Task: estimate the r²SCAN+rVV10 result for K2IrC2 (P-3m1).
Answer: ρ 4.09 g cm⁻³, E_compound − E_competing phases 219 meV per atom, E_coh per atom 4.77 eV atom⁻¹ and total density of states (TDOS) at EF 0.19 per eV per atom

Task: estimate the r2SCAN result for LiCu3Te2 (I-42d).
Answer: ρ 6.41 g cm⁻³ and E_coh per atom 3.19 eV atom⁻¹

Task: estimate the r²SCAN+rVV10 result for Na2HgSiS4 (I-4).
Answer: ρ 3.52 g cm⁻³ and E_coh per atom 3.44 eV atom⁻¹

Q: What does rev-vdW-DF2 give for Cd2OF2 (P-4m2)?
A: The ρ is 6.28 g cm⁻³ and the E_compound − E_competing phases is 134 meV per atom.

Q: What does PBE give for HfTcP (Pnma)?
A: The ρ is 10.99 g cm⁻³, the E_compound − E_competing phases is 78 meV per atom, the E_coh per atom is 6.56 eV atom⁻¹ and the total density of states (TDOS) at EF is 0.49 per eV per atom.

Q: What does r2SCAN give for LiLa2CuO4 (P4/mmm)?
A: The ρ is 6.00 g cm⁻³, the E_compound − E_competing phases is 117 meV per atom and the E_coh per atom is 5.76 eV atom⁻¹.

Q: What does r²SCAN+rVV10 give for NaLiIn2 (P4/mmm)?
A: The ρ is 4.69 g cm⁻³, the E_compound − E_competing phases is 105 meV per atom, the E_coh per atom is 2.21 eV atom⁻¹ and the total density of states (TDOS) at EF is 0.41 per eV per atom.

Q: What does r²SCAN+rVV10 give for KAgTe (P63/mmc)?
A: The ρ is 4.95 g cm⁻³, the E_compound − E_competing phases is -32 meV per atom and the E_coh per atom is 2.94 eV atom⁻¹.

Task: estimate the r2SCAN result for RaBa (R-3m).
Answer: ρ 4.28 g cm⁻³ and E_coh per atom 1.72 eV atom⁻¹

Q: What does r2SCAN give for Na2Pb2O3 (C2/c)?
A: The ρ is 6.17 g cm⁻³, the E_compound − E_competing phases is -14 meV per atom and the E_coh per atom is 3.74 eV atom⁻¹.

Task: estimate the PBEsol result for SnNbS2 (P-6m2).
Answer: ρ 5.60 g cm⁻³ and total density of states (TDOS) at EF 0.28 per eV per atom
In the lab, SnNbS2 (P63/mmc) shows a density of 5.51 g/cm³ (X-ray density, X-ray powder diffraction).

Task: estimate the r2SCAN result for Sc2CuGe2 (C2/m).
Answer: ρ 5.70 g cm⁻³, E_coh per atom 4.68 eV atom⁻¹ and total density of states (TDOS) at EF 0.467 per eV per atom

Task: estimate the r²SCAN+rVV10 result for CsRbSnF4 (Pnma).
Answer: ρ 4.40 g cm⁻³, E_compound − E_competing phases 31 meV per atom and E_coh per atom 4.01 eV atom⁻¹

Task: estimate the r²SCAN+rVV10 result for Nb2PN (P-6m2).
Answer: ρ 7.25 g cm⁻³, E_coh per atom 6.53 eV atom⁻¹ and total density of states (TDOS) at EF 0.175 per eV per atom

Q: What does r2SCAN give for Li2GeI4 (P-3m1)?
A: The ρ is 4.00 g cm⁻³, the E_compound − E_competing phases is 29 meV per atom and the E_coh per atom is 2.62 eV atom⁻¹.

Q: What does r2SCAN give for Cs2Lu3Zn5Ge5 (P3m1)?
A: The ρ is 6.87 g cm⁻³, the E_compound − E_competing phases is 40 meV per atom, the E_coh per atom is 3.19 eV atom⁻¹ and the total density of states (TDOS) at EF is 0.28 per eV per atom.

Task: estimate the r2SCAN result for Y2In5Ge (Pmmm).
Answer: ρ 7.18 g cm⁻³, E_compound − E_competing phases 25 meV per atom and total density of states (TDOS) at EF 0.44 per eV per atom

Q: What does r²SCAN+rVV10 give for K3NaAu2P2 (Pm)?
A: The ρ is 4.78 g cm⁻³, the E_compound − E_competing phases is 20 meV per atom and the E_coh per atom is 2.88 eV atom⁻¹.

Q: What does r2SCAN give for CuAgZn4 (F-43m)?
A: The ρ is 8.42 g cm⁻³ and the total density of states (TDOS) at EF is 0.196 per eV per atom.

Q: What does r²SCAN+rVV10 give for PdPtP4 (P21/c)?
A: The ρ is 7.55 g cm⁻³, the E_compound − E_competing phases is 23 meV per atom and the E_coh per atom is 4.75 eV atom⁻¹.

Q: What does r2SCAN give for Cs2RbCu3P2 (R-3m)?
A: The ρ is 4.43 g cm⁻³, the E_compound − E_competing phases is 31 meV per atom and the E_coh per atom is 2.93 eV atom⁻¹.

Q: What does PBE give for Sr6PdPt (P312)?
A: The ρ is 3.91 g cm⁻³, the E_compound − E_competing phases is 11 meV per atom, the E_coh per atom is 2.80 eV atom⁻¹ and the total density of states (TDOS) at EF is 0.39 per eV per atom.

Q: What does r2SCAN give for strontium plumbate (SrPbO3) (R3c)?
A: The ρ is 7.63 g cm⁻³, the E_compound − E_competing phases is 22 meV per atom and the E_coh per atom is 4.54 eV atom⁻¹.
When SrPbO3 (perovskite, Pnma) is measured, the density is 7.828 g/cm³ (from unit-cell volume).

Task: estimate the r2SCAN result for LiCaP (Pnma).
Answer: ρ 2.27 g cm⁻³, E_compound − E_competing phases -80 meV per atom and E_coh per atom 3.55 eV atom⁻¹

Q: What does r2SCAN give for Rb2PtTeSe (Imm2)?
A: The ρ is 5.86 g cm⁻³, the E_compound − E_competing phases is 15 meV per atom and the E_coh per atom is 3.39 eV atom⁻¹.

Q: What does r2SCAN give for Rh2AlGe2 (P-3m1)?
A: The ρ is 8.07 g cm⁻³, the E_compound − E_competing phases is 137 meV per atom, the E_coh per atom is 4.99 eV atom⁻¹ and the total density of states (TDOS) at EF is 0.20 per eV per atom.

Q: What does r²SCAN+rVV10 give for BaInGeH (P3m1)?
A: The ρ is 5.76 g cm⁻³, the E_compound − E_competing phases is -34 meV per atom and the E_coh per atom is 3.41 eV atom⁻¹.

Q: What does r2SCAN give for Hg3TiMoO2F8 (P21)?
A: The ρ is 5.94 g cm⁻³, the E_compound − E_competing phases is 5 meV per atom and the E_coh per atom is 4.04 eV atom⁻¹.

Task: estimate the r²SCAN+rVV10 result for RbNaH2 (R-3m).
Answer: ρ 2.36 g cm⁻³, E_compound − E_competing phases 61 meV per atom and E_coh per atom 1.89 eV atom⁻¹

Task: estimate the r²SCAN+rVV10 result for Ba2MgCl6 (I4/mmm).
Answer: ρ 3.64 g cm⁻³ and E_coh per atom 4.28 eV atom⁻¹

Task: estimate the r2SCAN result for H2B2P2O7 (P21212).
Answer: ρ 2.36 g cm⁻³, E_compound − E_competing phases 56 meV per atom and E_coh per atom 5.34 eV atom⁻¹

Q: What does r2SCAN give for lithium hexafluorohafnate (Li2HfF6) (P-31m)?
A: The ρ is 5.20 g cm⁻³, the E_compound − E_competing phases is -15 meV per atom and the E_coh per atom is 5.36 eV atom⁻¹.